{"compound": "rhombohedral Mn3VCl8", "space_group": "R-3m, #166", "method": "HSE06", "computed 1L band gap [eV]": 3.87}
{"compound": "NiMn2O6", "space_group": "C2/m", "method": "HSE06", "computed 1L band gap [eV]": 3.29}
{"compound": "tetragonal BaSrIr2Si2", "space_group": "P4mm, #99", "method": "r2SCAN+rVV10", "computed 1L band gap [eV]": 0.00}
{"compound": "monoclinic Ta2PtS7", "space_group": "C2/m, #12", "method": "HSE06", "computed 1L band gap [eV]": 0.60}
{"compound": "monoclinic SnGeS4", "space_group": "C2/m, #12", "method": "HSE06", "computed 1L band gap [eV]": 1.82}
{"compound": "NaICl4", "space_group": "C2/c", "method": "r2SCAN+rVV10", "computed 1L band gap [eV]": 2.74, "computed monolayer bandgap with SOC [eV]": 2.67}
{"compound": "monoclinic SrSn2I6", "space_group": "C2/m, #12", "method": "HSE06", "computed 1L band gap [eV]": 2.99}
{"compound": "Sb2TeS5", "space_group": "Cmcm", "method": "HSE06", "computed 1L band gap [eV]": 1.18}
{"compound": "BiBrCl4", "space_group": "C2/c", "method": "r2SCAN+rVV10", "computed 1L band gap [eV]": 2.76, "computed monolayer bandgap with SOC [eV]": 2.27}
{"compound": "C8H6AgN3O2", "space_group": "P21/c", "method": "r2SCAN+rVV10", "computed 1L band gap [eV]": 2.41}
{"compound": "rhombohedral PdBr", "space_group": "R-3m, #166", "method": "r2SCAN+rVV10", "computed 1L band gap [eV]": 0.00}
{"compound": "EuSb2F12", "space_group": "C2", "method": "HSE06", "computed 1L band gap [eV]": 1.66}
{"compound": "monoclinic Np2VCl8", "space_group": "C2/m, #12", "method": "HSE06", "computed 1L band gap [eV]": 3.06}
{"compound": "trigonal CrPoBr", "space_group": "P3m1, #156", "method": "HSE06", "computed 1L band gap [eV]": 0.63}
{"compound": "tetragonal CuBr", "space_group": "P4/nmm, #129", "method": "HSE06", "computed 1L band gap [eV]": 3.21}
{"compound": "monoclinic TlBiSnS3", "space_group": "P21/m, #11", "method": "HSE06", "computed 1L band gap [eV]": 1.77}